First-principles data

[PET-MAD-S 1.6 (machine-learned potential)] LiBaGaF6 (P-31m): formation energy from the elements = -3.15 eV atom⁻¹
[DFT (PBE)] ordered Sc0.5In0.5N (R-3m): formation energy from the elements = -0.81 eV atom⁻¹
[DFT (PBEsol)] ordered Sn0.5Ge0.25Si0.25 (R3m): formation energy from the elements = 0.17 eV atom⁻¹
[DFT-LDA] V6CoNi (Pm-3): formation energy from the elements = -0.20 eV atom⁻¹
[r2SCAN meta-GGA] VCuBr2F (P2/m): formation energy from the elements = -1.29 eV atom⁻¹
[rev-vdW-DF2] GeBi2Se4 (R-3m): formation energy from the elements = -0.09 eV atom⁻¹
[r2SCAN meta-GGA] TiCu2Al (P4mm): formation energy from the elements = -0.22 eV atom⁻¹
[DFT (PBE)] ordered InP0.5Sb0.5 (R3m): formation energy from the elements = -0.12 eV atom⁻¹
[rev-vdW-DF2] B2NP (P-6m2): formation energy from the elements = 0.12 eV atom⁻¹
[DFT-LDA] ordered Sn0.5Si0.5O2 (C2) (remark: doubtful: it includes the strain energy of another functional's geometry): formation energy from the elements = -2.25 eV atom⁻¹
[PET-OMAD-S (machine-learned potential)] ordered Ta0.5Nb0.5P (Imm2): formation energy from the elements = -1.07 eV atom⁻¹
[DFT-LDA] ScTi6Ta (P-6m2): formation energy from the elements = 0.06 eV atom⁻¹
[SevenNet-0 (machine-learned potential)] ScGa2In3N6 (C2/m): formation energy from the elements = -0.20 eV atom⁻¹
[r2SCAN meta-GGA] Zr6C5N (C2/m): formation energy from the elements = -1.25 eV atom⁻¹
[DFT (PBEsol)] K2TaNbO6 (P4mm): formation energy from the elements = -2.70 eV atom⁻¹
[DFT (PBE)] Sr2ZrSnO6 (I4/m): formation energy from the elements = -2.75 eV atom⁻¹
[DFT (PBE)] AuIn (Pm-3m): formation energy from the elements = -0.10 eV atom⁻¹; vs experiment: AuIn (phase not stated): formation enthalpy = -10.8 kcal/mol (298.15 K)
[DFT (PBEsol)] GaAlAsSb (P3m1): formation energy from the elements = -0.22 eV atom⁻¹
[r2SCAN meta-GGA] HfW2CN2 (P3m1): formation energy from the elements = -0.46 eV atom⁻¹
[DFT (PBEsol)] ordered Cd0.25Mg0.75S (Amm2): formation energy from the elements = -1.19 eV atom⁻¹
[AM05] SnPb4Ge5 (I-4): formation energy from the elements = 0.21 eV atom⁻¹
[PET-MAD-S 1.6 (machine-learned potential)] Ti3W4 (Fmmm): formation energy from the elements = -0.04 eV atom⁻¹
[PET-OMat-S (machine-learned potential)] ZrW2Mo (P2/m): formation energy from the elements = 0.07 eV atom⁻¹
[DFT-LDA] MgB2TiO6 (R-3): formation energy from the elements = -2.96 eV atom⁻¹
[MACE-MPA-0 (machine-learned potential)] Cd2HfZrO6 (P4/mmm): formation energy from the elements = -2.33 eV atom⁻¹
[DFT (PBE)] YAlN2 (P-6m2): formation energy from the elements = -1.05 eV atom⁻¹
[DFT (PBEsol)] Ti7TaSiC3 (Cm): formation energy from the elements = -0.47 eV atom⁻¹
[TPSS] GaAlNP (Pmm2) (remark: doubtful: it includes the strain energy of another functional's geometry): formation energy from the elements = -0.51 eV atom⁻¹
[DFT (PBE)] GeBiInTe4 (I-4m2): formation energy from the elements = -0.08 eV atom⁻¹
[DFT (PBE)] ZrMoRu2N2 (P4mm): formation energy from the elements = 0.20 eV atom⁻¹
[SevenNet-l3i5 (machine-learned potential)] SnSi7C8 (P3m1): formation energy from the elements = -0.06 eV atom⁻¹
[DFT (PBEsol)] Fe7Pt8Co (Cmmm): formation energy from the elements = -0.19 eV atom⁻¹